formula, space group, case, theory, median photon energy hν for optical transitions [eV]
As1 In3 P1 Sb1, Pm, "[100] axis strained by -3.6%, remaining dimensions unchanged", SCAN, 3.456